DFT results

[DFT-PBEsol] YPtSiGe (Amm2): density of states within about 0.4 eV of the Fermi energy = 0.335 states/eV per atom, relative energy E_rel (reference: C2/m ordering) = 19.09 meV per atom
[GAM] ScZr3Cu4 (I4/mmm), I4/mmm order with 42% unlike pairs: density of states within about 0.4 eV of the Fermi energy = 1.167 states/eV per atom
[r2SCAN+rVV10] BaCoC2O6 (R-3m), spins alternating (0001) planes: density of states within about 0.4 eV of the Fermi energy = 0.268 states/eV per atom, largest atomic spin magnetic moment = 2.641 μ_B
[rev-vdW-DF2] NbV2S2Se4 (P3m1), FM spin arrangement: density of states within about 0.4 eV of the Fermi energy = 0.547 states/eV per atom, spin polarization near the Fermi level = -5.18 %, largest atomic spin magnetic moment = 0.882 μ_B
[optB88-vdW] Ba4Cu2Au (P-1), ordered P-1 structure: density of states within about 0.4 eV of the Fermi energy = 0.702 states/eV per atom
[DFT-HSE06] Nb6Cr5Ni (Immm): density of states within about 0.4 eV of the Fermi energy = 0.620 states/eV per atom
[rSCAN] BaNbP2O8 (P-3m1), under +3.38% shear between [0001] and [1-100] (remark: doubtful: a missing or small moment may come from starting with too little spin, or none): density of states within about 0.4 eV of the Fermi energy = 0.385 states/eV per atom
[rev-vdW-DF2] Ge3Sc2Se3Te3 (R3m): density of states within about 0.4 eV of the Fermi energy = 0.249 states/eV per atom
[DFT-r2SCAN] NbVTi2O8 (C222): density of states within about 0.4 eV of the Fermi energy = 0.285 states/eV per atom, spin polarization near the Fermi level = 91.47 %, largest atomic spin magnetic moment = 1.742 μ_B
[DFT-HSE06] La4Pd3Rh (P-1): density of states within about 0.4 eV of the Fermi energy = 0.571 states/eV per atom
[DFT-r2SCAN] CaIn5O8 (F-43m), 15 GPa: density of states within about 0.4 eV of the Fermi energy = 0.081 states/eV per atom
[r2SCAN+rVV10] Hf3SnSe7Te (P3m1), +2.4% biaxial strain in the (0001) plane (remark: doubtful: the average over energy may be far from the value at the Fermi level itself, and can even change the other way): density of states within about 0.4 eV of the Fermi energy = 0.109 states/eV per atom
[MS-PBEl] Co2PtSnGe (Amm2), 6 GPa: density of states within about 0.4 eV of the Fermi energy = 0.530 states/eV per atom, largest atomic spin magnetic moment = 1.485 μ_B
[optPBE-vdW] BaCrF6 (Fm-3m), spin-parallel state: density of states within about 0.4 eV of the Fermi energy = 0.522 states/eV per atom, spin polarization near the Fermi level = 100 %, largest atomic spin magnetic moment = 1.907 μ_B
[DFT-r2SCAN] NbV3Co4Si4 (Pm): density of states within about 0.4 eV of the Fermi energy = 0.594 states/eV per atom
[HISS] Ti4Ru2NiAl9 (P4mm), +3% uniaxial strain along [001]: density of states within about 0.4 eV of the Fermi energy = 0.452 states/eV per atom, energy difference ΔE with respect to the unstrained lattice = 5.370 meV per atom, tension-positive uniaxial stress = 4.087 GPa